Calculated properties

* ordered Mg$_{0.2}$Cd$_{0.8}$S$_{0.4}$Se$_{0.6}$ in Cm, lithium incorporated on the cadmium sublattice (site 2 of 4), 1/12 substitution: HSE06 (remark: doubtful: it includes the strain energy of another functional's geometry) substitution energy E$_{sub}$ 0.66 eV
* Mg5Ag4Cu in P4/mmm, In substituting for Ag (8-fold site), 1 in 16: SevenNet-0 (machine-learned potential) substitution energy E$_{sub}$ 0.38 eV